Simulation summary

atomic P adsorbed on the Al/Cu-terminated (001) surface of η2-CuAl (axis setting b < c < a), 1.23 nm² cell by optB88-vdW//rev-vdW-DF2 (remark: not checked against measurements; the surface itself rearranges; lies above a mixture of thinner and denser layers in rev-vdW-DF2; may be far too high, as forms that rebuild the surface were set aside) -> mean formation energy per adsorbate (12.2 per nm², against PH3(g) and H2(g)) -0.48 eV